Calculated properties

[RPA@r2SCAN] YScP2 (P4/mmm, tetragonal): mixing energy relative to ScP and YP in the Fm-3m structure = 51.59 meV atom⁻¹